Calculated properties

## monoclinic AuSbSnTe3 (P2_1/m, #11)
r²SCAN+rVV10 results
rate of change of the band gap with pressure: -61.0 meV/GPa
calculated band gap volume deformation potential: 1.87 eV
calculated change in the smallest direct energy gap per unit volumetric strain: 0.71 eV
bulk modulus under hydrostatic loading: 30.6 GPa

## monoclinic SiP2O7 (P21/c)
DFT (r2SCAN) results
rate of change of the band gap with pressure: 75.5 meV/GPa
calculated band gap volume deformation potential: -6.38 eV
bulk modulus under hydrostatic loading: 84.4 GPa

## rhombohedral FSiSr (R-3m, #166)
DFT (r2SCAN) results
rate of change of the band gap with pressure: 0.8 meV/GPa
calculated band gap volume deformation potential: -0.06 eV
calculated change in the smallest direct energy gap per unit volumetric strain: -2.24 eV
bulk modulus under hydrostatic loading: 65.1 GPa

## orthorhombic Ag5Te4Y (Immm, #71)
r²SCAN+rVV10 results
rate of change of the band gap with pressure: 4.9 meV/GPa
calculated band gap volume deformation potential: -0.26 eV
calculated change in the smallest direct energy gap per unit volumetric strain: -0.26 eV
bulk modulus under hydrostatic loading: 52.9 GPa